{"formula": "monoclinic Al2InYN4", "sg": "P2/m", "xc": "PBEsol", "avg. NN distance at the In site (6 neighbors) [Å]": 2.316}